cobalt disilicide (CoSi2), open [11-2] step on the (111) surface, CaF2-type, no reconstruction, vicinal (597) with 13.2 Å wide terraces ending in a complete Si-Co-Si trilayer, step one trilayer high, lowest-energy edge (PBEsol, mid-range μ), minimum edge CN = 5 on Si, +1 Si per period vs. bulk plus terraces; LDA on rescaled PBEsol geometries (remark: rough, as it depends on the slab's thickness; such dipoles came out smaller than the few measured ones); step dipole moment per period (positive if it lowers the work function) 0.249 D
fourth transition state in the aqueous oxidation of the Ge-Si bond of GeH(OH)2-SiH3 (a cluster model of SiGe) by H2O2 with HCl, 3 further explicit waters, etchant at 1 mol/L, its parts already together, multistep oxidation; at this point: Ge-O forms, O-O breaks and 2 H transfers; B3LYP-D4/C-PCM; Ge-Si distance (bond to the leaving group) 4.905 Å; magnitude of the imaginary frequency 444 cm-1; Ge-O distance (forming bond) 2.449 Å; angle between the forming bond and the bond to the leaving group 15 degrees
Si46N32C26H28 model of a-SiCN:H at 21 at% H, reaction Si-H + HCl → Si-Cl + H2 of one molecule with one Si-H bond, averaged over 3 representative bonds; PBE0-D3(BJ) on r2SCAN+rVV10 geometries (remark: the same calculation in r2SCAN+rVV10 missed its lab check on reaction energies; the glass is a bond-switching model; this glass's gap and easiest reactions may be those of defects; many such bonds gave no path); reaction energy (from the free gas and the empty glass, with the by-product removed to the gas, negative if favourable) -0.91 eV
a shorted capacitor of polar (Pca21) Hf0.5Zr0.5O2 (111) between Re(0001) electrodes, 6 cation planes thick, ordered alloy, hcp Re strained to fit the film, abrupt single-domain model, polarization counted from cubic fluorite; RPBE on r2SCAN+rVV10 geometries (remark: not checked against measurements); out-of-plane electric field in the film (negative if it opposes the polarization) 1.0 MV/cm
α-Al2O3 (space group R-3c), vacancy of O next to a vacancy of O, net spin 1 μB at charge +1 and 0 μB at charge 0; HISS (remark: this method missed its lab check); transition level above valence band (+1/0) 5.09 eV; transition level below conduction band (+1/0) 4.36 eV
adsorbed Cl atom on free-standing monolayer 2H-WSe2 under 2% biaxial compressive strain; rev-vdW-DF2 (remark: its spin or shape changed in this method; such values missed their lab check); transition level above valence band (+1/0) -0.52 eV; transition level below conduction band (+1/0) 2.07 eV; transition level relative to the vacuum level (+1/0) -5.76 eV; transition level above valence band (0/-1) 0.50 eV; transition level below conduction band (0/-1) 1.05 eV; transition level relative to the vacuum level (0/-1) -4.74 eV
an extra Mn atom in hydrogenated amorphous silicon nitride (SiN:H) with 20% H, mean over cells' lowest sites; r2SCAN (remark: not checked against measurements; the glass is a bond-switching model; the guest binds to a flaw of the glass in some cells; inside a band); transition level above valence band (+3/+2) -0.54 eV
V_As + H near the Al2O3/In0.5Ga0.5As(001) interface with cation termination, 4.9 Å from interface 1 into the In0.5Ga0.5As, whose upper (001) face is cation-terminated and abuts Al2O3; HISS (remark: one site in one model; includes a wider rearrangement of the stack; not checked against measurements); passivation reaction energy (negative if exothermic) exchanging atoms with H2 molecules (Fermi level at mid-gap of In0.5Ga0.5As) -0.21 eV